{"formula": "dinickel germanide (Ni₂Ge)", "sg": "P6₃/mmc, no. 194", "case": "point defect Cd_Ge, 1 in 12", "xc": "DFT-PBEsol", "substitutional energy [eV]": 1.32}
{"formula": "HgZn₅Te₆", "sg": "R3, no. 146", "case": "point defect Br_Te (site 2 of 4), 1 in 12", "xc": "DFT-PBEsol", "remark": "doubtful", "substitutional energy [eV]": 0.76}
{"formula": "Cd₄HgZn₃Se₈", "sg": "P3m1, no. 156", "case": "point defect Sb_Se (site 4 of 8), 1 in 24", "xc": "r2SCAN+D3(BJ)-ATM", "substitutional energy [eV]": 2.64}
{"formula": "Sn3Ge2Si7", "sg": "P3m1", "case": "C substituting for Si (site 7 of 7), 1 in 21", "xc": "SG4", "substitutional energy [eV]": 1.12}
{"formula": "Ni6Sn7Bi", "sg": "Pm", "case": "Pb substituting for Sn (site 5 of 7), 1 in 14", "xc": "DFT-r2SCAN", "substitutional energy [eV]": 0.52}
{"formula": "In2GaSb3", "sg": "P21", "case": "Cd substituting for Ga, 1 in 4", "xc": "DFT-r2SCAN", "substitutional energy [eV]": 0.54}
{"formula": "Cd₂HgSeTe₂", "sg": "Cmc2₁, no. 36", "case": "point defect Bi_Se, 1 in 6", "xc": "r2SCAN+rVV10+SOC", "substitutional energy [eV]": 1.91}
{"formula": "Ti₃V₃C₅N", "sg": "P4/mmm, no. 123", "case": "point defect P_C (site 3 of 3), 1 in 20", "xc": "PET-OMat-S (machine-learned potential)", "substitutional energy [eV]": 1.93}
{"formula": "SrAu₂ZnSn", "sg": "I4̄m2, no. 119", "case": "point defect Cu_Zn, 1 in 5", "xc": "vdW-DF2", "remark": "doubtful: it includes the strain energy of another functional's geometry", "substitutional energy [eV]": 0.15}
{"formula": "La5Ru2Ga", "sg": "Fmmm", "case": "Ca substituting for La (site 1 of 3), 1 in 20", "xc": "DFT-PBEsol", "substitutional energy [eV]": 0.37}
{"formula": "PdZrWSe₆", "case": "point defect As_Se (site 4 of 6) in a sheet, 1 in 18", "xc": "DFT-r2SCAN", "substitutional energy [eV]": 0.58}
{"formula": "SrIrZn₂", "sg": "R3m, no. 160", "case": "point defect Ba_Sr, 1 in 8", "xc": "DFT-PBEsol", "substitutional energy [eV]": 0.05}
{"formula": "BiAs3S6", "sg": "P21/m", "case": "Te substituting for S (site 1 of 6), 1 in 24", "xc": "rev-vdW-DF2", "remark": "doubtful: it includes the strain energy of another functional's geometry", "substitutional energy [eV]": 0.48}
{"formula": "hexagonal Ga2S3", "sg": "P61", "case": "Br substituting for S (site 3 of 3), 1 in 18", "xc": "DFT-HSE06", "substitutional energy [eV]": 1.39}
{"formula": "Mg₃La₂Zn₃", "sg": "R3m, no. 160", "case": "point defect Ga_Zn (site 1 of 3), 1 in 12", "xc": "DFT-PBEsol", "substitutional energy [eV]": -0.41}
{"formula": "Gd2O3", "sg": "Ia-3", "case": "Cd substituting for Gd (site 2 of 2), 1 in 16", "xc": "DFT-HSE06", "substitutional energy [eV]": 8.55}
{"formula": "ZrTiAs₂", "sg": "P6₃mc, no. 186", "case": "point defect Mn_Ti, 1 in 8", "xc": "PET-OMat-S (machine-learned potential)", "substitutional energy [eV]": 1.88}
{"formula": "Y2Mo2O7", "sg": "Fd-3m", "case": "Ca substituting for Y, 1 in 8", "xc": "DFT-r2SCAN", "substitutional energy [eV]": 1.22}
{"formula": "TiNb₈", "sg": "I4/mmm, no. 139", "case": "point defect Mo_Nb (next to 6 Nb and 2 Ti), 1 in 24", "xc": "GAM", "substitutional energy [eV]": -0.18}
{"formula": "4H-ZnS", "sg": "P63mc", "case": "Ge substituting for S (site 1 of 2), 1 in 16", "xc": "PET-OMat-S (machine-learned potential)", "substitutional energy [eV]": 3.87}
{"formula": "Y₅BSe₄", "sg": "I4/m, no. 87", "case": "point defect In_Y (next to 2 B and 4 Se), 1 in 15", "xc": "r2SCAN-L", "remark": "doubtful: it includes the strain energy of another functional's geometry", "substitutional energy [eV]": 3.54}
{"formula": "YRuRh₂C", "sg": "Cmmm, no. 65", "case": "point defect Ir_Rh, 1 in 12", "xc": "DFT-PBEsol", "substitutional energy [eV]": 0.26}
{"formula": "Pt₆Ge₃Si", "sg": "C2/m, no. 12", "case": "point defect Pd_Pt (next to 3 Ge, 5 Pt and 2 Si), 1 in 18", "xc": "DFT-HSE06", "remark": "doubtful: it includes the strain energy of another functional's geometry", "substitutional energy [eV]": -0.12}
{"formula": "CoPd₃Si₄", "sg": "Pm, no. 6", "case": "point defect Bi_Si (site 4 of 4), 1 in 16", "xc": "DFT-PBEsol", "substitutional energy [eV]": 2.25}
{"formula": "Ca2Ni3ZnSi4", "sg": "C222", "case": "Pd substituting for Ni (4-fold site), 1 in 9", "xc": "MACE-MPA-0 (machine-learned potential)", "substitutional energy [eV]": -0.49}
{"formula": "TiIrGe", "sg": "P6̄2c, no. 190", "case": "point defect Pb_Ge, 1 in 12", "xc": "DFT-PBEsol", "substitutional energy [eV]": 1.71}
{"formula": "Sc₂GaAlN₄", "sg": "P2/m, no. 10", "case": "point defect Cd_Al, 1 in 4", "xc": "DFT-r2SCAN", "substitutional energy [eV]": 5.50}
{"formula": "YRh₄Si₂", "sg": "P4₂/mnm, no. 136", "case": "point defect Al_Si, 1 in 8", "xc": "optPBE-vdW", "remark": "doubtful: it includes the strain energy of another functional's geometry", "substitutional energy [eV]": 0.43}
{"formula": "MgYCu₄", "sg": "F4̄3m, no. 216", "case": "point defect Au_Cu, 1 in 16", "xc": "r2SCAN+rVV10", "substitutional energy [eV]": -0.72}
{"formula": "Ga₂AlN₂P", "sg": "P3m1, no. 156", "case": "point defect Sn_Ga (next to 4 N), 1 in 8", "xc": "DFT (LDA)", "remark": "doubtful: it includes the strain energy of another functional's geometry", "substitutional energy [eV]": 2.00}
{"formula": "TiNi₂Sn", "sg": "Fm3̄m, no. 225", "case": "point defect Ta_Ti, 1 in 8", "xc": "DFT-HSE06", "substitutional energy [eV]": 0.79}
{"formula": "Ba2IrO4", "sg": "I4/mmm", "case": "Rb substituting for Ba, 1 in 10", "xc": "MACE-MPA-0 (machine-learned potential)", "substitutional energy [eV]": 2.69}